Computed values

crystal; system; functional; remark; O K-edge XAS onset shift vs. the same atom in the defect-free structure [eV]; centre-of-gravity shift of the O K-edge absorption spectrum with respect to the same atom in the defect-free cell [eV]
amorphous InGaZnO4; "O atom (of a hydroxyl; neighbours Ga at 1.98 Å (which has 5 O), In at 2.20 Å (6 O), Zn at 2.30 Å (5 O); H at 0.969 Å; 0.97 Å from the defect) at interstitial H (charge +1; as a hydroxyl; nearest metals Zn at 2.5 Å, Ga at 2.5 Å, In at 2.6 Å, Zn at 2.6 Å and In at 2.9 Å)"; LAK with a full core hole on r2SCAN geometries; "such values missed their lab check; a learned potential made the glass; includes a lasting rearrangement of the glass"; 1.64; 0.98